Calculated properties

| crystal | space group | theory | conduction-band effective mass [m_0] |
|---|---|---|---|
| Ca2GeO4 | Pnma, #62 | r2SCAN meta-GGA | 0.48 |